Simulation summary

α-cristobalite SiO2(101) slab with single (Q3) silanols at a coverage of 4.9 nm⁻², Si atom (in a molecule with no bond to the surface; bonded to N and 3 C) of intact adsorbed SiMe3(NMe2), coverage 0.61 per nm²; r2SCAN ΔSCF on r2SCAN+rVV10 geometries (remark: not checked against measurements); binding-energy shift ΔE_B of the Si 2p3/2 level from that of Si bound to N and 3 C in gaseous (CH3)3SiN(CH3)2: 0.26 eV; initial-state part of the Si 2p3/2 shift (relative to Si bonded to N and 3 C in gaseous SiMe3(NMe2)): 0.89 eV; final-state (screening) part of the Si 2p3/2 shift (relative to Si bonded to N and 3 C in gaseous SiMe3(NMe2)): -0.63 eV